DFT results

Cs2VI3F (Immm), +3% strain along [010], no Poisson relaxation / hybrid DFT (HSE06) / net moment 0.43 μB per atom
InGaAlVAs4 (Pm) / DFT-PBEsol / net moment 0.25 μB per atom
Ca2ZnNiRu (Cm) / PBEsol+SOC / net moment 0.13 μB per atom
Cu2YBiO6 (R3) / DFT (LDA) / net moment 0.00 μB per atom
CrGa2S4 (P-3m1), biaxial ε∥ = -0.75%, (0001) plane / DFT (LDA) / net moment 0.45 μB per atom
Mn3B4 (Immm) / DFT (r2SCAN) / net moment 1.00 μB per atom
CrFe4Pd (F-43m) / rVV10 (remark: doubtful) / net moment 0.99 μB per atom
Cd3Mn3S2Se4 (P-3m1) / DFT (LDA) (remark: not the ground state) / net moment 1.16 μB per atom
ScZrCoZn (P4mm), under +3% shear between [001] and [100] / PBEsol+SOC / net moment 0.14 μB per atom
FeAuNi (I4mm) / BLYP / net moment 1.12 μB per atom
VO2 (Pnnm), on the lattice of MnO2 / hybrid DFT (HSE06) / net moment 0.33 μB per atom
Na2AuCoO4 (Cm), biaxial ε∥ = +0.75%, (100) plane / WC / net moment 0.00 μB per atom